First-principles data

crystal  space group  system  theory  remark  result
GaZn3YBaO7  P63mc, hexagonal  electrons in the conduction band  HSE06 + SOC  -  (S²σ/τ)_max at T = 300 K 2.4 ×10¹⁰ W/(m K² s); (S²σ/τ)_max at T = 600 K 6.6 ×10¹⁰ W/(m K² s); (S²σ/τ)_max at T = 900 K 12 ×10¹⁰ W/(m K² s)
GaInZnTe2Se2  C2, monoclinic  electrons in the conduction band  HSE06 + SOC  -  (S²σ/τ)_max at T = 300 K 3.6 ×10¹⁰ W/(m K² s); (S²σ/τ)_max at T = 600 K 10 ×10¹⁰ W/(m K² s); (S²σ/τ)_max at T = 900 K 20 ×10¹⁰ W/(m K² s)
beta-trisilicon tetranitride  -  positive charge carriers (holes)  HSE06 + SOC  -  (S²σ/τ)_max at T = 300 K 8.3 ×10¹⁰ W/(m K² s); (S²σ/τ)_max at T = 600 K 21 ×10¹⁰ W/(m K² s); (S²σ/τ)_max at T = 900 K 37 ×10¹⁰ W/(m K² s)
ADP (monoammonium phosphate)  I-42d, tetragonal  electrons in the conduction band  r²SCAN + SOC  -  (S²σ/τ)_max at T = 300 K 3.0 ×10¹⁰ W/(m K² s); (S²σ/τ)_max at T = 600 K 8.4 ×10¹⁰ W/(m K² s); (S²σ/τ)_max at T = 900 K 15 ×10¹⁰ W/(m K² s)
AlCuTeS  I212121, orthorhombic  electrons in the conduction band  HSE06 + SOC  -  (PF/τ)_max (900 K, abs(S) ≥ 100 μV/K) 11 ×10¹⁰ W/(m K² s)
Mg2BaSi2  I4/mmm, tetragonal  positive charge carriers (holes)  HSE06 + SOC  -  (S²σ/τ)_max at T = 300 K 1.6 ×10¹⁰ W/(m K² s); (S²σ/τ)_max at T = 600 K 6.1 ×10¹⁰ W/(m K² s); (S²σ/τ)_max at T = 900 K 12 ×10¹⁰ W/(m K² s)
Hf2MgO5  Cmcm, orthorhombic  electrons in the conduction band  HSE06 + SOC  -  (PF/τ)_max (300 K, abs(S) ≥ 100 μV/K) 3.3 ×10¹⁰ W/(m K² s)
Al2Zn2S5  P21, monoclinic  positive charge carriers (holes)  HSE06 + SOC  -  (S²σ/τ)_max at T = 300 K 6.6 ×10¹⁰ W/(m K² s); (S²σ/τ)_max at T = 600 K 16 ×10¹⁰ W/(m K² s); (S²σ/τ)_max at T = 900 K 22 ×10¹⁰ W/(m K² s)
HfLa2N2Se2  I4/mmm, tetragonal  electrons in the conduction band  r²SCAN + SOC  The undoped crystal's own electrons and holes change the coefficient by 10 μV/K or more up to 10¹⁸ per cm³ at 900 K, and the second set's often at heavier doping and lower temperature too. Those values hang on the gap, and on giving electrons and holes the same relaxation time. r2SCAN usually makes a gap too narrow. HSE06 gives these bands a gap of 1.59 eV  (S²σ/τ)_max at T = 300 K 7.6 ×10¹⁰ W/(m K² s); (S²σ/τ)_max at T = 600 K 20 ×10¹⁰ W/(m K² s); (S²σ/τ)_max at T = 900 K 39 ×10¹⁰ W/(m K² s)
zinkosite (zinc(II) sulfate)  -  positive charge carriers (holes)  HSE06 + SOC  -  (S²σ/τ)_max at T = 300 K 17 ×10¹⁰ W/(m K² s); (S²σ/τ)_max at T = 600 K 33 ×10¹⁰ W/(m K² s); (S²σ/τ)_max at T = 900 K 38 ×10¹⁰ W/(m K² s)
TiAlYO5  Pbam, orthorhombic  positive charge carriers (holes)  HSE06 + SOC  The holes are so heavy that they may hop rather than move in bands, which the calculation assumes  (S²σ/τ)_max at T = 300 K 11 ×10¹⁰ W/(m K² s); (S²σ/τ)_max at T = 600 K 12 ×10¹⁰ W/(m K² s); (S²σ/τ)_max at T = 900 K 14 ×10¹⁰ W/(m K² s)
MoAl6Sr4O16  I-4m2, tetragonal  electrons in the conduction band  HSE06 + SOC  The electrons are so heavy that they may hop rather than move in bands, which the calculation assumes  (S²σ/τ)_max at T = 300 K 5.0 ×10¹⁰ W/(m K² s); (S²σ/τ)_max at T = 600 K 4.3 ×10¹⁰ W/(m K² s); (S²σ/τ)_max at T = 900 K 3.7 ×10¹⁰ W/(m K² s)